Simulation summary

Q: What does DD-PBE0 on HSE06 geometries give for Hf on Zr's site next to interstitial O in monoclinic ZrO2 (P21/c) (charge +1, spin 1/2, about C1 symmetry) (remark: this charge is never the stable one)?
A: The total net spin on hafnium atoms is 0.00 electrons, the total net spin on oxygen atoms is 1.03 electrons and the total net spin on zirconium atoms is -0.02 electrons.

Q: What does PBEsol on HSE06 geometries give for Ta_Hf-La_Zr in ordered Hf0.5Zr0.5O2 (Pc, #7) (spin-1/2 center of approximate C1 symmetry in the +1 charge state, polar o-phase, Hf and Zr ordered on alternate (001) planes) (remark: a lower, rearranged state exists)?
A: The total net spin on hafnium atoms is 0.00 electrons, the total net spin on lanthanum atoms is 0.04 electrons, the total net spin on oxygen atoms is 0.98 electrons, the total net spin on tantalum atoms is 0.00 electrons and the total net spin on zirconium atoms is -0.01 electrons.

Q: What does DD-PBE0 on HSE06 geometries give for the Rh_Hf defect in monoclinic hafnium oxide (q = +2, S = 3/2, approximately C1 symmetry) (remark: a lower, rearranged state exists)?
A: The total net spin on hafnium atoms is -0.03 electrons, the total net spin on oxygen atoms is 1.90 electrons and the total net spin on rhodium atoms is 1.13 electrons.